At the HSE06 level, a neutral lanthanum-on-yttrium antisite defect in NiYLa₂ [#62] (32-atom cell) shows a calculated gap between filled and empty levels of 0.000 eV. According to r²SCAN+D3(BJ)-ATM, a (001)-oriented RhTaP surface [#62] (10.7 Å film) has a work function of 4.3 eV. At the OFR2 level, a tungsten atom occupying a scandium lattice site in L21 GaCu₂Sc (1 in 8) (remark: doubtful: it includes the strain energy of another functional's geometry) shows a substitution energy of 2.6 eV. According to HSE06, a tantalum atom occupying a vanadium lattice site in W₂VSi₆ [#139] (1 in 4) has a density of states within about 0.4 eV of the Fermi level of 0.188 states/eV per atom. According to PBEsol, Ga substituting for Al (site 2 of 5) in Ti2NbAl9 [C2/m] (1 in 27) has a density of states within about 0.4 eV of the Fermi level of 0.356 states/eV per atom. According to PBEsol, Fe3Co2Pd [P4/mmm] has a volume of 12 Å³/atom. At the LDA level, NiCuSr₂GeSi [#25] shows a density of states within about 0.4 eV of the Fermi level of 0.581 states/eV per atom. According to r²SCAN+D3(BJ), the (10-11) surface of geikielite (MgTiO3) [R-3] (16.7 Å film) has an ionization energy of 6.5 eV. According to rVV10, an atomically thin sheet of YHSe₂ [#11] (1 layer) has a cleavage energy of 0.3 J/m2. At the r²SCAN+SOC level, Te substituting for As (next to 2 Hf, 4 Pd and 1 Ti) in Hf2TiPd4As4 [Pm] (1 in 16) (remark: doubtful: it includes the strain energy of another functional's geometry) shows a substitution energy of 0.5 eV. According to LAK, a molybdenum atom occupying a cobalt lattice site in B20 CoSi (1 in 16) (remark: doubtful: it includes the strain energy of another functional's geometry) has a substitution energy of 1.3 eV. According to r2SCAN, ordered ScHf₀.₅Zr₂Ti₀.₅ [#123] has a density of states within about 0.4 eV of the Fermi level of 1.407 states/eV per atom. At the HSE12 level, a neutral Pt vacancy in TiMo5PtAl [Pmm2] (32-atom cell) (remark: doubtful: the average over energy may be far from the value at the Fermi level itself, and can even change the other way) shows a density of states within about 0.4 eV of the Fermi level of 0.630 states/eV per atom. According to HSE06, a neutral boron interstitial in CuZr₄C₂ [#63] (28-atom cell) has a density of states within about 0.4 eV of the Fermi level of 0.422 states/eV per atom. According to LAK, zircon-type VYO₄ (remark: doubtful: it includes the strain energy of another functional's geometry) has a formation energy of -3.4 eV/atom. According to OFR2, a hafnium atom occupying a zirconium lattice site in 1T-ZrTe₂ [#164] (1 in 9) has a density of states within about 0.4 eV of the Fermi level of 0.282 states/eV per atom. At the r2SCAN level, PtCu3 [Fmmm] shows a calculated band gap of 0.0 eV. In experiments on PtCu3 (disordered fcc (A1), Fm-3m), the band gap is 0 eV (metallic, no gap). According to mBEEF, Bi₂LaSb₂ [#63] (remark: doubtful: it includes the strain energy of another functional's geometry) has a formation energy of -0.5 eV/atom. At the PBEsol level, a (001) thin film of VEuO₄ (about 11 Å thick, with Se for the outermost O) shows a mean distance to the nearest neighbour of 1.948 Å, a height between the outermost atoms of 11.70 Å and a distance from a replaced site to the nearest atom of the rest of the film of 2.463 Å. According to RPA@r²SCAN, GaFeN2 [P-4m2] (remark: doubtful: the cell and its end members may not have kept one structure) has an energy of mixing from GaN and FeN in the F-43m structure of 322.4 meV/atom. According to HSE06, Se substituting for O (site 5 of 8) in ScAlNb2O8 [Cm] (1 in 32) has a lattice constant a of 12.46 Å, a lattice constant b of 3.828 Å, a lattice constant c of 6.755 Å, a mean distance from the doped site to its 2 nearest neighbours of 2.444 Å and a change in volume per atom of 1.484 %. According to MACE-MPA-0 (machine-learned potential), Ga₅PtRh₄ [#123] (remark: without LO-TO splitting) has a highest zone-center phonon frequency of 209 cm-1. At the PBEsol level, a neutral O interstitial in Sr3Pd [Cmcm] (24-atom cell, Pd-rich) shows a formation energy of -4.7 eV. At the HSE06 level, TaCo6Si6 [P6/mmm] (remark: doubtful: it includes the strain energy of another functional's geometry) shows a formation energy of -0.3 eV/atom. According to r2SCAN, a gallium atom occupying a bismuth lattice site (site 1 of 2) in TaBiO₄ [#2] (1 in 4) has a substitution energy of -0.8 eV. At the PBEsol level, the (010) surface of Pb2HgO2Cl2 [C2/m] (3.9 Å film) shows an ionization energy of 6.1 eV. According to HSE06, the (11-20) surface of CaTiSb2 [R3m] (4.0 Å film) has a calculated smallest direct gap of 1.154 eV. At the r2SCAN level, a (001) film of IrNiO4 (about 10 Å thick (on the ordered crystal's own axes), with N for the outermost O) (remark: doubtful) shows a work function of 5.9 eV. According to PBEsol, ZnPbTe₂ [#156] (remark: doubtful: it includes the strain energy of another functional's geometry) has a formation energy of -0.2 eV/atom. At the SevenNet-l3i5 (machine-learned potential) level, a neutral native germanium interstitial in In₂Zn₃Ge₃N₈ [#35] (32-atom cell, from the pure elements) shows a formation energy of 2.7 eV. According to r²SCAN+rVV10, a (100)-oriented Al₂SrTe₄ surface [#125] (12.3 Å film) has an ionization energy of 5.8 eV. At the AM05 level, a (010)-oriented ordered Mg₀.₅Hg₀.₅S surface [#33] (8.1 Å film) shows an ionization energy of 6.1 eV.